DFT results

GaAl4PAs4 [Imm2], (010) surface, 10.0 Å film / AM05 / electron affinity 4.28 eV
AsS6Sb3, neutral sulfur vacancy defect (site 5 of 6) in a sheet, 40-atom cell / HISS (remark: doubtful) / electron affinity 4.35 eV
S4Se2Sn3, neutral tin vacancy defect in a sheet, 36-atom cell / HSE06 hybrid DFT (remark: doubtful) / electron affinity 4.87 eV
CdClO2Sb [#11], (0 1 0) facet, 12.0 Å film / HSE06 hybrid DFT / electron affinity 2.98 eV